Computed values

Compound  Space group  Method  D_calc [g/cm^3]  E_coh per atom [eV/atom]
LaGdO3  P-3m1  DFT (r2SCAN)  7.46  6.96